| Compound | Space group | Case | Theory | Result |
|---|---|---|---|---|
| 4H-Ge | P63/mmc | -1.5% biaxial strain in the (10-10) plane | GFN1-xTB (tight binding) | energy relative to the unstrained cell 4.283 meV/atom; mean in-plane stress, positive in tension -1.829 GPa |
| WTiS$_{2}$Te$_{2}$ | P$\bar{6}$m2, No. 187 | P = 6 GPa | PBE+D3(BJ) | magnetic moment 0.1 μB/atom |
| Pd$_{3}$Ag$_{3}$Sn$_{2}$ | P4mm, No. 99 | P = 10 GPa | PBE | lattice constant a 3.314 Å; lattice constant c 12.15 Å; density 10.95 g/cm³; mean distance to the nearest neighbour 2.760 Å; mean distance from the Pd site to its first shell of neighbours 2.922 Å |
| ZrPtGe2 | Pmc21 | - | PET-OMat-S (machine-learned potential) | volume 18 Å³/atom |
| InScO$_{3}$ | C2/m, No. 12 | - | SevenNet-l3i5 (machine-learned potential) | lowest optical phonon at the zone centre (negative if imaginary) 47.92 cm⁻¹ |
| AgCrSeTe | R3m, No. 160 | biaxially strained by -3% in the (0001) plane | MACE-MPA-0 (machine-learned potential) | energy relative to the unstrained cell 8.521 meV/atom; mean in-plane stress, positive in tension -1.467 GPa |
| Mg2ScPO2 | I4/mmm | at 4 GPa | r2SCAN+rVV10 | calculated band gap 0.0 eV |
| Hf2Ta3O10 | C2/m | - | PBEsol | volume 10 Å³/atom |